First-principles data

When the (10-11) surface plane of hexagonal UHg<sub>2</sub> [#191] (9.8 Å thick film) is calculated with PBEsol, the electronic density of states near the Fermi level (within about 0.2 eV) is 1.983 states/eV per atom, the spin polarisation of the electronic states near the Fermi level is 43.65 % and the highest spin moment of any atom is 1.280 Bohr magnetons.
We ran AM05 on the (001) surface plane of tetragonal MgYGe [#139] (15.1 Å thick film) and found that its electronic density of states near the Fermi level (within about 0.2 eV) is 0.290 states/eV per atom.
When the (101) surface plane of tetragonal RuNi<sub>2</sub>Al<sub>3</sub> [#123] (5.6 Å thick film) is calculated with BLYP, the electronic density of states near the Fermi level (within about 0.2 eV) is 0.633 states/eV per atom.
When the (10-10) surface plane of hexagonal Sc<sub>3</sub>FeIn<sub>3</sub>Ge<sub>2</sub> [#189] (12.2 Å thick film) is calculated with PBEsol, the electronic density of states near the Fermi level (within about 0.2 eV) is 0.720 states/eV per atom.
We ran HSE06 on GdAuSn [P63mc] and found that its electronic density of states near the Fermi level (within about 0.2 eV) is 0.120 states/eV per atom, its spin polarisation of the electronic states near the Fermi level is 66.55 % and its highest spin moment of any atom is 7.087 Bohr magnetons.
When the (001) surface of Cr2Al3 [P4132] (11.3 Å film) is calculated with PBEsol (remark: doubtful), the electronic density of states near the Fermi level (within about 0.2 eV) is 0.781 states/eV per atom and the highest spin moment of any atom is 1.868 Bohr magnetons.
When tetragonal ZrTiAg [#107] is calculated with r2SCAN, the electronic density of states near the Fermi level (within about 0.2 eV) is 0.597 states/eV per atom and the avg. Fermi velocity v<sub>F</sub> is 3.621 10⁵ m/s.
We ran PBEsol on the (0001) surface plane of trigonal Ag<sub>8</sub>Cu [#162] (13.9 Å thick film) and found that its electronic density of states near the Fermi level (within about 0.2 eV) is 0.317 states/eV per atom.
We ran PBEsol on orthorhombic KSr<sub>2</sub>RuO<sub>5</sub> [#71] (remark: not the ground state) and found that its electronic density of states near the Fermi level (within about 0.2 eV) is 0.344 states/eV per atom, its spin polarisation of the electronic states near the Fermi level is 7.18 %, its VRH shear modulus G is 40.43 GPa, its E<sub>Hill</sub> is 105.2 GPa, its highest spin moment of any atom is 1.242 Bohr magnetons and its ν (Hill average) is 0.301.
When the (110) surface plane of orthorhombic PtAg<sub>2</sub>Cu<sub>3</sub> [#47] (8.8 Å thick film) is calculated with rMS-RPBEl, the electronic density of states near the Fermi level (within about 0.2 eV) is 0.384 states/eV per atom.
We ran LDA on the (10-10) surface plane of hexagonal MgYAl [#189] (19.0 Å thick film) and found that its electronic density of states near the Fermi level (within about 0.2 eV) is 0.582 states/eV per atom.
When the (100) surface plane of monoclinic Sc<sub>5</sub>GeS<sub>5</sub> [#12] (11.0 Å thick film) is calculated with HISS, the electronic density of states near the Fermi level (within about 0.2 eV) is 0.374 states/eV per atom.
When tetragonal Ni<sub>3</sub>Cu [#123] is calculated with HSE06, the electronic density of states near the Fermi level (within about 0.2 eV) is 0.424 states/eV per atom, the spin polarisation of the electronic states near the Fermi level is -49.40 % and the highest spin moment of any atom is 0.990 Bohr magnetons.
When the (100) surface plane of monoclinic FePdNi<sub>4</sub> [#12] (7.5 Å thick film) is calculated with HSE06, the electronic density of states near the Fermi level (within about 0.2 eV) is 0.292 states/eV per atom, the spin polarisation of the electronic states near the Fermi level is -9.00 % and the highest spin moment of any atom is 3.413 Bohr magnetons.
We ran PBEsol on the (11-20) surface plane of rhombohedral CoNi<sub>2</sub>Cu [#166] (7.4 Å thick film) and found that its electronic density of states near the Fermi level (within about 0.2 eV) is 1.152 states/eV per atom, its spin polarisation of the electronic states near the Fermi level is -68.89 % and its highest spin moment of any atom is 1.946 Bohr magnetons.
We ran optPBE-vdW on hexagonal Pd<sub>2</sub>InGa [#194] and found that its electronic density of states near the Fermi level (within about 0.2 eV) is 0.276 states/eV per atom.
When a slab cut parallel to the (001) plane of Sc<sub>2</sub>Ti<sub>2</sub>CBi<sub>2</sub> (film thickness ~15 Å, plane indexed on the ordered lattice, Lu replacing the outermost Sc atoms) is calculated with r2SCAN, the electronic density of states near the Fermi level (within about 0.2 eV) is 0.651 states/eV per atom.
We ran mBEEF on the (101) surface plane of tetragonal NiCu<sub>4</sub>Al<sub>5</sub> [#123] (11.6 Å thick film) and found that its electronic density of states near the Fermi level (within about 0.2 eV) is 0.296 states/eV per atom.
When the (10-10) surface plane of hexagonal NbCrSi [#189] (22.8 Å thick film) is calculated with PBEsol, the electronic density of states near the Fermi level (within about 0.2 eV) is 0.594 states/eV per atom, the spin polarisation of the electronic states near the Fermi level is -0.59 % and the highest spin moment of any atom is 1.704 Bohr magnetons.
We ran r2SCAN on the (100) surface plane of tetragonal VAu<sub>3</sub> [#129] (9.3 Å thick film) and found that its electronic density of states near the Fermi level (within about 0.2 eV) is 0.433 states/eV per atom.
When the (101) surface plane of tetragonal Zr<sub>5</sub>AgIn<sub>4</sub> [#123] (9.2 Å thick film) is calculated with HSE06, the electronic density of states near the Fermi level (within about 0.2 eV) is 0.579 states/eV per atom.
When rhombohedral Ba<sub>2</sub>PtSi [#160] is calculated with r2SCAN+SOC, the electronic density of states near the Fermi level (within about 0.2 eV) is 0.749 states/eV per atom and the avg. Fermi velocity v<sub>F</sub> is 2.872 10⁵ m/s.
We ran HISS+SOC on a slab cut parallel to the (311) plane of AuAl<sub>2</sub> (roughly 13 angstroms thick) and found that its electronic density of states near the Fermi level (within about 0.2 eV) is 0.355 states/eV per atom.
When the (001) surface plane of tetragonal Ta<sub>4</sub>Mo [#139] (8.2 Å thick film) is calculated with r2SCAN, the electronic density of states near the Fermi level (within about 0.2 eV) is 0.841 states/eV per atom.